Computed values

- MnBi2Te4, two-dimensional crystal, +1.5% biaxial strain in its plane: SevenNet-l3i5 (machine-learned potential) energy relative to the unstrained cell 1.902 meV/atom, mean in-plane stress, positive in tension 0.868 N/m
- tetragonal Cu6InSn (space group P4/mmm, No. 123), +0.5% biaxial strain in the (001) plane: PBE+D3(BJ) (remark: doubtful) energy relative to the unstrained cell 0.415 meV/atom
- Pb3S2Se (space group I4/mmm), +1% biaxial strain in the (001) plane, other dimensions held: PET-OMat-S (machine-learned potential) energy relative to the unstrained cell 2.282 meV/atom, mean in-plane stress, positive in tension 1.268 GPa
- Mn2Fe2Co (space group Cm), +3.6% biaxial strain in the (001) plane: MEAM (force field) energy relative to the unstrained cell 13.13 meV/atom, mean in-plane stress, positive in tension 3.372 GPa
- rhombohedral Mg2CdZn5O8 (space group R3m, No. 160), +1.5% biaxial strain in the (0001) plane: SevenNet-0 (machine-learned potential) energy relative to the unstrained cell 3.667 meV/atom, mean in-plane stress, positive in tension 2.998 GPa
- cubic tungsten carbide, -0.5% biaxial strain in the (110) plane: MACE-MPA-0 (machine-learned potential) energy relative to the unstrained cell 0.686 meV/atom, mean in-plane stress, positive in tension -2.185 GPa
- monoclinic GeSi2O6 (space group C2, No. 5), -1.5% biaxial strain in the (100) plane: PET-OMat-S (machine-learned potential) energy relative to the unstrained cell 1.725 meV/atom, mean in-plane stress, positive in tension -1.369 GPa
- rhombohedral YSc2InN4 (space group R3m, No. 160), +0.75% biaxial strain in the (0001) plane: PBE energy relative to the unstrained cell 1.842 meV/atom, mean in-plane stress, positive in tension 3.022 GPa